Calculated properties

aqueous cleavage of the Al-O bond of [AlF2(H2O)3-OH2]⁺ by water, 3 further explicit waters, in pure water, water exchange
functional: PBE0-D3(BJ)/SMD//B3LYP-D4
remark: this method missed its lab check; the change with temperature is unreliable; ωB97M-V's barriers on metals are below measured ones
log10 of the pseudo-first-order Eyring rate constant per bond in s⁻¹ at 80 °C in pure water: 8.4
log10 of the pseudo-first-order Eyring rate constant per bond in s⁻¹ at 160 °C in pure water: 7.7

the aqueous oxidation of the Si-As bond of Si(OH)3-AsH2 (a cluster model of arsenic-doped silicon) by H2O2, 3 further explicit waters, etchant at 1 mol/L, multistep oxidation
functional: PBE0-D3(BJ)/SMD//B3LYP-D4
remark: this method missed its lab check; the change with temperature is unreliable
log10(k$_{Eyring}$/s⁻¹) per bond at 80 °C with 1 mol/L etchant: -1.1

SiHF$_2$-H oxidation at the Si-H bond (oxidant: HO$_2$⁻, solvent: water), 3 further explicit waters, etchant at 1 mol/L, multistep oxidation
functional: ωB97M-V/C-PCM//B3LYP-D4
remark: this method missed its lab check; the change with temperature is unreliable; probably too high, as this functional overestimates saddles with a long O-O bond
log10(k$_{Eyring}$/s⁻¹) per bond at 80 °C with 1 mol/L etchant: -0.1

silicon–carbon bond cleavage by HF under aqueous conditions for SiC or SiCO modeled as the cluster Si(OH)$_3$-CH(SiH$_3$)$_2$, 3 further explicit waters, etchant at 1 mol/L, associative path
functional: LC-ωPBE-D3(BJ)/SMD//B3LYP-D4
remark: this method missed its lab check; the change with temperature is unreliable
log10(k$_{Eyring}$/s⁻¹) per bond at 80 °C with 1 mol/L etchant: -10.5

the aqueous cleavage of the Si-O bond of Si(NH2)2(OH)-OSiH3 (a cluster model of silicon oxynitride) by HF2⁻, 3 further explicit waters, etchant at 1 mol/L, associative path
functional: ωB97M-V/C-PCM//B3LYP-D4
remark: this method missed its lab check; the change with temperature is unreliable; probably overstates the barrier, as another protonated group would leave first
log10(k$_{Eyring}$/s⁻¹) per bond at 80 °C with 1 mol/L etchant: 2.2

breaking of the Al-O bond by aqueous Cl⁻ in aluminum silicate modeled as the cluster Al(OH)$_2$(H$_2$O)-OSi(OH)$_3$, 3 further explicit waters, etchant at 1 mol/L, a path on which the metal first binds the new group
functional: ωB97M-V/C-PCM//B3LYP-D4
remark: this method missed its lab check; the change with temperature is unreliable; the metal has fewer neighbors than in many solids, so may react far more easily than its film; the metal may hold too few waters; ωB97M-V's barriers on metals are below measured ones; forms with a further bridge, which can be much lower, were left out
log10(k$_{Eyring}$/s⁻¹) per bond at 80 °C with 1 mol/L etchant: 5.1

the aqueous cleavage of the Si-H bond of Si(GeH3)(SiH3)2-H (a cluster model of SiGe) by F⁻, 3 further explicit waters, etchant at 1 mol/L, associative path
functional: ωB97M-V/C-PCM//B3LYP-D4
remark: this method missed its lab check; the change with temperature is unreliable
log10(k$_{Eyring}$/s⁻¹) per bond at 80 °C with 1 mol/L etchant: -7.9

the aqueous cleavage of the Ta-O bond of TaO(OH)2-OTaO(OH)2 (a cluster model of Ta2O5) by OH⁻, 3 further explicit waters, etchant at 1 mol/L, hydrolysis
functional: PBE0-D3(BJ)/SMD//B3LYP-D4
remark: this method missed its lab check; the change with temperature is unreliable; the metal has fewer neighbors than in many solids, so may react far more easily than its film; the metal may hold too few waters; ωB97M-V's barriers on metals are below measured ones; forms with a further bridge, which can be much lower, were left out
log10(k$_{Eyring}$/s⁻¹) per bond at 80 °C with 1 mol/L etchant: 3.3

aqueous oxidation of the Si-B bond of SiH2(OH)-BH3⁻ (a cluster model of boron-doped silicon) by HO2⁻, 3 further explicit waters, etchant at 1 mol/L, one-step oxidation
functional: ωB97M-V/C-PCM//B3LYP-D4
remark: this method missed its lab check; the change with temperature is unreliable; continuum solvation is poor at so high a charge
log10(k$_{Eyring}$/s⁻¹) per bond at 80 °C with 1 mol/L etchant: -1.4

F⁻-induced Si–O scission of Si(NH$_2$)(OH)$_2$-OSiH$_3$ (SiON cluster model) in water, 3 further explicit waters, etchant at 1 mol/L, associative path
functional: ωB97M-V/C-PCM//B3LYP-D4
remark: this method missed its lab check; the change with temperature is unreliable
log10(k$_{Eyring}$/s⁻¹) per bond at 80 °C with 1 mol/L etchant: 2.4

Ge-H oxidation of GeH(GeH$_3$)$_2$-H (Ge cluster model) by H$_2$O$_2$(aq), 1 further explicit water, etchant at 1 mol/L, one-step oxidation
functional: r²SCAN-D4/SMD//B3LYP-D4
remark: this method missed its lab check; the change with temperature is unreliable; B3LYP-D4 and ωB97M-V disagree, so the saddle may be misplaced; ωB97M-V's barriers for Ge and SiGe are far above those from measured etch rates
log10(k$_{Eyring}$/s⁻¹) per bond at 80 °C with 1 mol/L etchant: -1.1

the aqueous cleavage of the Si-O bond of Si(OH)2F-OSiH3 (a cluster model of SiO2) by acid hydrolysis with H3O⁺, no further explicit waters, etchant at 1 mol/L, associative path
functional: LC-ωPBE-D3(BJ)/SMD//B3LYP-D4
remark: this method missed its lab check; the change with temperature is unreliable; with so few waters the separated reactants lie too high, so the etchant seems too reactive
log10(k$_{Eyring}$/s⁻¹) per bond at 80 °C with 1 mol/L etchant: -0.7
log10(k$_{Eyring}$/s⁻¹) per bond at 160 °C with 1 mol/L etchant: 0.6